DFT results

| Formula | System | Theory | Remark | Result |
|---|---|---|---|---|
| gas-phase reaction MoO → Mo + O | - | a collision-limit estimate on ωB97M-V//PBE0-D3(BJ) | not checked against measurements | log10 of an upper bound on the high-pressure rate constant in s⁻¹ (200 °C) -39.8; log10 of an upper bound on the high-pressure rate constant in s⁻¹ (300 °C) -30.2; log10 of an upper bound on the high-pressure rate constant in s⁻¹ (400 °C) -23.5 |
| gas-phase reaction PdCl2(cod) → PdCl2 + cod | cod: 1,5-cyclooctadiene | a collision-limit estimate on CCSD(T)//PBE0-D3(BJ) | not checked against measurements; spin-orbit coupling is treated only roughly; a large T1 diagnostic | log10 of an upper bound on the high-pressure rate constant in s⁻¹ (200 °C) -13.8; log10 of an upper bound on the high-pressure rate constant in s⁻¹ (300 °C) -8.0; log10 of an upper bound on the high-pressure rate constant in s⁻¹ (400 °C) -3.9 |
| gas-phase reaction GeH3Br → GeH3 + Br | - | a collision-limit estimate on r2SCAN-D4//PBE0-D3(BJ) | not checked against measurements | log10 of an upper bound on the high-pressure rate constant in s⁻¹ (200 °C) -20.7; log10 of an upper bound on the high-pressure rate constant in s⁻¹ (300 °C) -14.2; log10 of an upper bound on the high-pressure rate constant in s⁻¹ (400 °C) -9.7 |
| gas-phase reaction AlCl3(CO) → AlCl3 + CO | - | a collision-limit estimate on CCSD(T)//PBE0-D3(BJ) | not checked against measurements | log10 of an upper bound on the high-pressure rate constant in s⁻¹ (200 °C) 12.1; log10 of an upper bound on the high-pressure rate constant in s⁻¹ (300 °C) 13.0 |